gaseous IrCp(CO)(PH3)⁻, doublet, anion of: carbonyl(cyclopentadienyl)(phosphine)iridium / ωB97X-D3(BJ) (remark: the ion is at best metastable) / Hirshfeld charge on the Ir atom -0.10 e / Hirshfeld charge on the cyclopentadienyl ligand -0.53 e / Hirshfeld charge on the carbonyl ligand -0.32 e / Hirshfeld charge on the phosphine ligand -0.05 e / Hirshfeld spin population on the Ir atom 0.48 / Hirshfeld spin population on the cyclopentadienyl ligand 0.22
gaseous Ir(N2)⁺, triplet, cation of: (dinitrogen)iridium / ωB97X-D3(BJ) / Hirshfeld charge on the Ir atom 0.76 e / Hirshfeld charge on the dinitrogen ligand 0.24 e / Hirshfeld spin population on the Ir atom 1.98 / Hirshfeld spin population on the dinitrogen ligand 0.02
gaseous IrI3⁻, doublet, anion of: iridium triiodide / ωB97X-D3(BJ) (remark: a ground state's spin is unsure) / Hirshfeld charge on the Ir atom -0.09 e / least positive Hirshfeld charge on one I atom -0.32 e / most positive Hirshfeld charge on one I atom -0.27 e / Hirshfeld spin population on the Ir atom 0.84 / lowest Hirshfeld spin population on one I atom -0.02 / highest Hirshfeld spin population on one I atom 0.09
gaseous Ir(iPr-amd)⁻, doublet, rearranged, anion of: (N,N'-diisopropylacetamidinato)iridium / ωB97X-D3(BJ) (remark: a ground state's spin is unsure) / Hirshfeld charge on the Ir atom -0.40 e / Hirshfeld spin population on the Ir atom 0.99